DFT results

boron monoarsenide [#216], in biaxial tension in (100), equal strains in the plane, free along its normal by r2SCAN meta-GGA (remark: on a k-mesh that may miss the band edges) -> calculated band-gap energy under 22% equibiaxial strain 0.00 eV, calculated band-gap energy under 24% equibiaxial strain 0.00 eV, calculated band-gap energy under 26% equibiaxial strain 0.00 eV, calculated band-gap energy under 28% equibiaxial strain 0.00 eV
titanium(IV) oxide [#136], cleavage fracture on (101) planes, rutile-type structure, cut between atomic planes 0.97 Å apart, with O outermost on both sides by r2SCAN meta-GGA (remark: on a k-mesh that may miss the band edges) -> calculated band-gap energy at an unrelaxed cleavage opening of 1.05 Å 1.69 eV, calculated band-gap energy at an unrelaxed cleavage opening of 1.4 Å 1.68 eV, calculated band-gap energy at an unrelaxed cleavage opening of 1.9 Å 1.67 eV, calculated band-gap energy at an unrelaxed cleavage opening of 2.6 Å 1.68 eV, calculated band-gap energy at an unrelaxed cleavage opening of 3.6 Å 1.68 eV
gallium monoarsenide [#216], cleavage fracture on (111) planes, cut between atomic planes 2.46 Å apart, with Ga outermost on one side and As on the other by r2SCAN meta-GGA (remark: on a k-mesh that may miss the band edges) -> calculated band-gap energy at an unrelaxed cleavage opening of 0.15 Å 0.83 eV, calculated band-gap energy at an unrelaxed cleavage opening of 0.3 Å 0.70 eV, calculated band-gap energy at an unrelaxed cleavage opening of 0.45 Å 0.55 eV, calculated band-gap energy at an unrelaxed cleavage opening of 0.6 Å 0.38 eV, calculated band-gap energy at an unrelaxed cleavage opening of 0.8 Å 0.18 eV, calculated band-gap energy at an unrelaxed cleavage opening of 1.05 Å 0.00 eV
beryllium selenide [#216], cleavage fracture on (100) planes, cut between atomic planes 1.29 Å apart, with Se outermost on one side and Be on the other by r2SCAN meta-GGA (remark: on a k-mesh that may miss the band edges) -> calculated band-gap energy at an unrelaxed cleavage opening of 0.15 Å 3.01 eV, calculated band-gap energy at an unrelaxed cleavage opening of 0.3 Å 2.72 eV, calculated band-gap energy at an unrelaxed cleavage opening of 0.45 Å 2.26 eV, calculated band-gap energy at an unrelaxed cleavage opening of 0.6 Å 1.64 eV, calculated band-gap energy at an unrelaxed cleavage opening of 0.8 Å 0.80 eV, calculated band-gap energy at an unrelaxed cleavage opening of 0.9 Å 0.41 eV